Simulation summary

DFT-LDA run on Ir5CoAl6 [Cmmm], (010) surface, 12.7 Å film finished: net magnetic moment μ = 0.00 Bohr magnetons per atom
GGA-PBE run on elemental iron (001) [Fd-3m], 7.7 Å thick film finished: net magnetic moment μ = 2.52 Bohr magnetons per atom
GGA-PBEsol run on hcp nickel finished: net magnetic moment μ = 0.62 Bohr magnetons per atom; vs experimental value: Ni (Fm-3m): saturation moment per atom 0.6 μB (bulk)
GGA-PBEsol run on dimanganese phosphide (10-10) [P-62m], 20.8 Å thick film finished: net magnetic moment μ = 1.19 Bohr magnetons per atom
optB88-vdW run on O1-CoO2 [P-3m1], sheet, 2 layers finished: net magnetic moment μ = 0.31 Bohr magnetons per atom
PBE+D3(BJ) run on CuSeO4 [Cmcm] finished: net magnetic moment μ = 0.17 Bohr magnetons per atom
LAK run on Co5NiP3 [Amm2] finished: net magnetic moment μ = 0.44 Bohr magnetons per atom
GGA-PBE run on SrCoNiAs2 (100) [I-4m2], 8.1 Å thick film finished: net magnetic moment μ = 0.08 Bohr magnetons per atom
PW91 run on CrZrN2 (110) [P4/mmm], 8.8 Å thick film finished: net magnetic moment μ = 0.73 Bohr magnetons per atom
GGA-PBEsol run on L12 MnPt3 (111), 9.1 Å thick film finished: net magnetic moment μ = 1.11 Bohr magnetons per atom
WC run on MnVO4 (100) [Pmn21], 5.7 Å thick film finished: net magnetic moment μ = 0.66 Bohr magnetons per atom
GGA-PBEsol run on chromium thiobromide, nanosheet finished: net magnetic moment μ = 1.00 Bohr magnetons per atom
revPBE run on Ti3WTe6S2, nanosheet finished: net magnetic moment μ = 0.09 Bohr magnetons per atom
r²SCAN run on hexagonal Gd2O3 [P-3m1], (0001) surface, 5.8 Å film finished: net magnetic moment μ = 2.80 Bohr magnetons per atom
GGA-PBEsol run on NiPdMn2 [I4/mmm] (remark: not the ground state) finished: net magnetic moment μ = 2.18 Bohr magnetons per atom
PBE+D3(BJ) run on Mg3CuCl8 [P2/m], nanosheet, 2 ML finished: net magnetic moment μ = 0.08 Bohr magnetons per atom